First-principles data

We ran r2SCAN on Ni<sub>3</sub>Tb<sub>2</sub>Si<sub>5</sub> (Ibam) and found that its E<sub>form</sub> is -0.8 eV per atom.